When a full inhibitor layer of 3-hexyne (bound by hexyne + H* → C6H11*) on O-covered TiN(111) (1 ML O in the sites the next N layer would occupy), 1/3 of the O carrying H (3.1 molecules per nm² in a 1.62 nm² surface cell) is calculated with r2SCAN+rVV10 (remark: this method missed its lab check on layers' densities and losses), the average reaction energy per molecule is -1.46 eV.